Calculated properties

compound  symmetry  method  B$_{0}$ [GPa]
WRuCu$_{2}$  I4/mmm  GGA-PBEsol  251
ScNi$_{2}$P$_{2}$  P-3m1  GGA-PBEsol  144
Mo$_{3}$Cu  Immm  GGA-PBEsol  241
Ta$_{3}$VC$_{4}$  Pm-3m  HISS  365
ordered Ta$_{0.5}$Nb$_{0.5}$WMo$_{4}$  P-1  GGA-PBEsol  273
Hf$_{2}$CuNi$_{3}$Al$_{2}$  P-4m2  PET-OMat-S (machine-learned potential)  153
MoWReS5Te  Cm  rVV10  48
RuCo$_{2}$Ga$_{3}$  P4/mmm  HSE  206
V$_{6}$RhSi  Pm-3  r²SCAN  220
Fe$_{3}$CoNi$_{2}$  P4/mmm  r²SCAN  199
TiMoInC  P6$_{3}$mc  GGA-PBEsol  167
ScInN2  R3m  GGA-PBEsol  142